| Formula | Space group | Functional | Result |
|---|---|---|---|
| Br2MnO2Sn2 | C2/m, monoclinic | r2SCAN with spin–orbit coupling | Mn orbital moment for magnetization along [1 −0.04 0.30] 0.013 μ_B; Mn orbital moment for magnetization along [0.28 0.04 1] 0.006 μ_B |
| Tl4CrSe4 | C2/m | r2SCAN with spin–orbit coupling | Cr orbital moment for magnetization along [0.11 0 1] -0.011 μ_B; orbital moment μ_L of Cr for b-axis magnetisation -0.022 μ_B |
| MnMo3Zr2 | R-3m, rhombohedral | r2SCAN with spin–orbit coupling | local orbital moment on Zr for spin quantisation along the c axis -0.014 μ_B; local orbital moment on Mn for spin quantisation along the c axis -0.015 μ_B; local orbital moment on Zr for spin quantisation along the a axis -0.009 μ_B; local orbital moment on Mn for spin quantisation along the a axis -0.006 μ_B |
| RbBeMnS3 | Cmcm | r2SCAN with spin–orbit coupling | local orbital moment on Mn for spin quantisation along the c axis -0.004 μ_B; orbital moment μ_L of Mn for b-axis magnetisation 0.005 μ_B |
| CoFeTa2 | Amm2, orthorhombic | r2SCAN with spin–orbit coupling | local orbital moment on Fe for spin quantisation along the a axis 0.037 μ_B; orbital moment μ_L of Fe for b-axis magnetisation 0.028 μ_B; orbital moment μ_L of Co for b-axis magnetisation 0.040 μ_B |
| monoclinic FePO4 | P21/c | r2SCAN with spin–orbit coupling | Fe orbital moment for magnetization along [0.15 0 1] 0.014 μ_B; orbital moment μ_L of Fe for b-axis magnetisation 0.014 μ_B |
| Fe4Ti3Zr | P4/mmm, tetragonal | r2SCAN with spin–orbit coupling | local orbital moment on Zr for spin quantisation along the c axis -0.018 μ_B; local orbital moment on Fe for spin quantisation along the c axis 0.050 μ_B; local orbital moment on Zr for spin quantisation along the a axis -0.017 μ_B; local orbital moment on Fe for spin quantisation along the a axis 0.049 μ_B |
| CoO5Ra3 | I4/mcm, tetragonal | r2SCAN with spin–orbit coupling | local orbital moment on Co for spin quantisation along the c axis 0.049 μ_B; local orbital moment on Co for spin quantisation along the a axis 0.038 μ_B |